First-principles data

evGW0@PBEsol gives a neutral strontium-on-lead antisite (SrPb) in trigonal SrPb₂Te₃ (P-3m1) (24-atom cell) a calculated widest DOS gap near the Fermi level EF of 1.916 eV and a calculated highest occupied to lowest unoccupied eigenvalue gap of 1.916 eV.

PBEsol gives the (11-20) facet of hexagonal ScAuIn (P-6m2) (4.7 Å film) a surface energy σ of 1.2 J m-2.

r2SCAN gives the (110) facet of cubic VCr₂Mn (F-43m) (6.0 Å film) (remark: doubtful: the run may have ended in a false, metastable or unconverged electronic or spin state) a work function of 4.6 eV.

HSE06 gives the (10-10) surface of Fe2Co2PtNi (P-3m1) (10.5 Å film) (remark: doubtful: it includes the strain energy of another functional's geometry) a surface energy σ of 2.0 J m-2.

WC gives the (100) surface of AgCuAl (P21/m) (8.2 Å film) an electronic density of states near the Fermi level (within about 0.2 eV) of 0.314 states/eV per atom.

PBEsol gives the (11-20) facet of rhombohedral cesium strontium bromide (R3c) (12.5 Å film) a calculated Eg (direct) of 4.115 eV.

r2SCAN gives a neutral Ru vacancy in Mg2RuH6 (Fm-3m) (72-atom cell) a net spin magnetic moment per cell of 2 Bohr magnetons and a largest local magnetic moment (spin contribution) of 0.134 Bohr magnetons.

PBEsol gives an iridium-on-platinum substitution (IrPt) (12-fold site) in tetragonal Pt₅InGe (P4/mmm) (1 in 20) a ΔE_sub of 1.2 eV.

LDA predicts that the (100) surface of CaTiF6 (C2/m) (12.3 Å film) has a calculated Eg (direct) of 4.649 eV.

LDA predicts that monoclinic Hf₆Te₇Se₅ (Pm) has an electronic density of states near the Fermi level (within about 0.4 eV) of 0.219 states/eV per atom.

EV93 gives the (010) surface of AgGaO2 (Pna21) (7.1 Å film) an E_vac − E_VBM of 5.3 eV.

HSE06 predicts that the (110) facet of monoclinic K₅H₃F₂ (C2/m) (14.6 Å film) has a calculated electronic band gap of 3.4 eV.

mBEEF predicts that a neutral silver-on-palladium antisite (AgPd) in hexagonal ZrPdAg (P6₃/mmc) (36-atom cell) has an electronic density of states near the Fermi level (within about 0.4 eV) of 0.683 states/eV per atom.

HSE06 predicts that the (001) facet of orthorhombic PtPd₈Sn₂ (Immm) (17.8 Å film) has a calculated electronic band gap of 0.0 eV.

r2SCAN predicts that the (11-20) facet of rhombohedral TiCoSi₄ (R-3m) (7.2 Å film) has an electronic density of states near the Fermi level (within about 0.2 eV) of 0.612 states/eV per atom.

HSE06 gives the (110) surface of CdPo (F-43m) (7.1 Å film) an electron affinity χ of 3.8 eV.

r2SCAN gives a neutral H interstitial in Nb14MoIn (P4/mmm) (32-atom cell) an electronic density of states near the Fermi level (within about 0.4 eV) of 0.986 states/eV per atom.

PBEsol predicts that a molybdenum-on-tantalum substitution (MoTa) in cubic TaCr₂ (Fd-3m) (1 in 8) has an electronic density of states near the Fermi level (within about 0.4 eV) of 1.116 states/eV per atom.

PBEsol predicts that Co3Al4 (R-3m) has a volume of 13 Å³/atom.

PBEsol predicts that the (11-20) facet of hexagonal IrPd₅ (P-6m2) (6.8 Å film) has a surface energy σ of 2.1 J m-2.

HSE06 gives the (100) facet of orthorhombic ordered Ga₀.₆Al₀.₄P₀.₆Sb₀.₄ (Imm2) (6.1 Å film) a calculated Eg (direct) of 1.109 eV.

SCAN predicts that monoclinic K₂CdGeSe₂S₂ (C2) (remark: doubtful: it includes the strain energy of another functional's geometry) has a mixing energy relative to K₂CdGeSe₄ and K₂CdGeS₄ in the I-42m structure of 5.481 meV atom⁻¹.

r2SCAN predicts that hexagonal Zr₆FeSn₂ (P-62m) has an enthalpy of formation of -0.4 eV atom⁻¹.

SevenNet-0 (machine-learned potential) predicts that the (0001) surface of Nb2W5 (R-3m) (19.3 Å film) has a surface energy σ of 4.3 J m-2.